First-principles data

bare monoclinic-phase HfO2 (-111) substrate, surface Hf atom (bonded to 6 O, and to F of the adsorbate; 1.0 Å below the adsorbate-free surface's top heavy atom; one of 3 alike) beside reacted NF3 (split into NO (with O from the slab, with no bond to the surface) and 3 × F (on Hf)), coverage 0.76 per nm²
functional: r2SCAN on r2SCAN+rVV10 geometries
remark: other products may be lower
Q_Bader of Hf (ground state): 2.69 e
final-state Bader charge of Hf, including the core-hole charge: 2.85 e
spread of the Hf 4f7/2 initial-state shifts across like atoms (highest minus lowest): 0.35 eV